Computed values

- AlH2(N(CH3)2)* → AlH(N(CH3)2)* + H* on Al-terminated Al3Ta(110): optB88-vdW//rev-vdW-DF2 (remark: this method puts whole depositions too far uphill) reaction energy (each species adsorbed separately) 0.69 eV
- CHNH2* dissociation into NH2* + CH* on the silicon-terminated (210) surface of HfSi (b < c < a setting): RPBE//rev-vdW-DF2 (remark: not checked against measurements) reaction energy (each species adsorbed separately) -0.24 eV
- breakdown of Ru(CH3)(CO)2 already adsorbed on ruthenium (0001) into Ru(CH3)(CO)* and CO*: RPBE//rev-vdW-DF2 (remark: this method puts whole depositions too far uphill) reaction energy (each species adsorbed separately) -0.58 eV
- clean (111) surface of platinum, reaction [C4H9S]* + Ru(tmm)(CO)3 → [C4H9S]Ru(tmm)(CO)2* + CO (Ru(tmm)(CO)3 = tricarbonyl(trimethylenemethane)ruthenium) at a full inhibitor layer of butanethiol (bound by BuSH → C4H9S* + ½ H2; 5.4 per nm²), less one molecule per cell,, simulation cell cross-section 1.67 nm²: r2SCAN+rVV10 (remark: not checked against measurements) reaction energy (from the separated reactants to the separated products) 2.03 eV